DFT results

Compound	Space group	Functional	Resistivity × MFP, worst axis [×10⁻¹⁶ Ω m²]
Mg8RuPt2	No. 71	DFT-r2SCAN	26.2
ZrNb2Ru	Immm	DFT-r2SCAN	17.7